Calculated properties

formula, space group, case, method, remark, result
ordered NiGe0.5Si0.5, -, "film, in (001) orientation,, ~12 Å thick, indexed on the ordered crystal's axes, outermost Ge replaced by Hf", WC, -, density of states within about 0.2 eV of the Fermi level 0.525 states/eV per atom
NbW2S6, Cm, "sheet, 1 layer", DFT-LDA, -, density of states within about 0.2 eV of the Fermi level 0.388 states/eV per atom
cubic PdAu, "Pm-3m, #221", -, LDA (VWN), doubtful, density of states within about 0.2 eV of the Fermi level 0.667 states/eV per atom
rhombohedral CdCoO2, "R-3m, #166", -, r²SCAN, -, density of states within about 0.2 eV of the Fermi level 1.038 states/eV per atom; mean Fermi velocity 0.638 10⁵ m/s; spin polarisation near the Fermi level -98.97 %; largest spin moment on one atom 2.591 μB
Heusler Co2MnGa(110) slab, -, 4.0 Å thick film, GGA-PBEsol, -, density of states within about 0.2 eV of the Fermi level 1.237 states/eV per atom; spin polarisation near the Fermi level -25.76 %; largest spin moment on one atom 3.153 μB
AuCuSn2, P-6m2, "(11-20) surface, 4.2 Å film", GGA-PBEsol, doubtful, density of states within about 0.2 eV of the Fermi level 0.414 states/eV per atom
rhombohedral RuIr(11-20) slab, "R-3m, #166", 5.4 Å thick film, GGA-PBE, -, density of states within about 0.2 eV of the Fermi level 1.147 states/eV per atom
ThCr2Si2-type LaPd2As2(100) slab, -, 4.3 Å thick film, r²SCAN, -, density of states within about 0.2 eV of the Fermi level 0.497 states/eV per atom